Calculated properties

near-interface arsenic vacancy in the Al₂O₃/Ga-terminated GaAs(001) stack, 1.7 Å from interface 1 toward the GaAs bulk, top cation-terminated (001) GaAs/Al₂O₃ boundary, bonds to 4 Ga / TASK (remark: one site in one model; a metastable level in HSE06; the defect moves or rebonds away from this site; the same calculation in HSE06 missed its lab check) / -2/-3 CTL relative to the GaAs VBM 0.57 eV
H_i near the HfO₂/GaAs(001) interface with Ga termination, 4.4 Å into the amorphous HfO2 from interface 2, the lower cation-terminated (001) face of GaAs against HfO2, bonded to 1 O at charge +1, bonded to 2 Hf at charge -1 / r2SCAN (remark: one site in one model; one charge is only metastable; includes a wider rearrangement of the stack; the same calculation in HSE06 missed its lab check) / +1/-1 CTL relative to the GaAs VBM 1.39 eV
interstitial H atom near the interface of In₀.₅Ga₀.₅P strained in-plane to GaAs(001), depth 4.2 Å in GaAs from interface 1, 1 As + 1 Ga neighbours for q = +1, 1 Ga for q = -1 / HSE06 (remark: one site in one model; a metastable level; this method missed its lab check) / +1/0 CTL relative to the GaAs VBM 1.22 eV / trap depth below the GaAs conduction band edge, +1/0 transition 0.03 eV / +1/0 CTL relative to the In₀.₅Ga₀.₅P VBM 1.57 eV / trap depth below the In₀.₅Ga₀.₅P conduction band edge, +1/0 transition 0.19 eV / 0/-1 CTL relative to the GaAs VBM 0.41 eV / trap depth below the GaAs conduction band edge, 0/-1 transition 0.84 eV